Simulation summary

compound  case  method  remark  result
splitting of adsorbed Ta(NH2)F5 into adsorbed Ta(NH)F5 and one hydrogen adatom on the nitrogen-terminated (10-11) plane of epsilon-phase TaN  -  optB88-vdW//rev-vdW-DF2  the same calculation in rev-vdW-DF2 missed its lab check; a bond is so stretched that an adsorbate may be little more than its pieces; the barrier may be far too high, as the path may not begin at the reactant's lowest pose; further bonds break past the saddle  activation barrier from the adsorbed reactant 1.75 eV
thermal ALD of PtSi on Si-terminated PtSi(011) (axes b < a < c) from Pt(CH3)2(cod), then SiH4  doses: 10 Pa for 2 s then 100 Pa for 10 s, with 5 s purges, cod: 1,5-cyclooctadiene  a mean-field microkinetic model on rev-vdW-DF2 (worse than guessing on published processes)  this model missed its lab check; growth from the precursor alone may be false; the model has no sink for the precursor's carbon, so any that stays limits growth; saturation is unsure, as dense layers rebuild the surface; no growth of PtSi, with solid SiC favoured; that may be false, as this functional puts deposition too far uphill; not yet steady  net Pt growth per cycle (100 °C) 0.0063 atoms/nm²; net Si growth per cycle (100 °C) 0.0063 atoms/nm²